DFT results

Compound & Space group & Case & Theory & Result \\
\hline
zinc beryllium sulfide (Zn$_{3}$BeS$_{4}$) & P-43m, #215 & - & r2SCAN+rVV10 & volume 18.0 Å³/atom \\
thorium protactinium oxide (Th$_{2}$Pa$_{2}$O$_{9}$) & P-3m1, #164 & - & r²SCAN & magnetic moment 0.00 μB/atom \\
Ba$_{7}$Hf$_{4}$O$_{13}$(O$_{2}$)$_{2}$ & P2$_{1}$/c, #14 & - & r2SCAN+rVV10 & bulk modulus 124 GPa \\
nickel platinum boride (Ni$_{4}$PtB$_{3}$) & I4/mcm, #140 & (213) slab, spin-unpolarized & r²SCAN & surface energy 1.52 J/m2 \\
BiSbClF7 & P-1 & - & HSEsol & formation energy -2.22 eV/atom \\
BaCN2 & R-3m & (10-14) surface & r2SCAN+rVV10 & surface energy 0.20 J/m2 \\
intermetallic RbGa$_{5}$ & Pmn2$_{1}$, #31 & - & r2SCAN+rVV10 & density 5.04 g/cm³; cohesive energy 2.69 eV/atom; states at Fermi level 0.261 per eV per atom \\
CuNiAsO4 & P-1 & - & r2SCAN+U & largest atomic moment 1.71 μB; magnetisation 0.00 T; lead of parallel spins over the best other order -7 meV per magnetic atom \\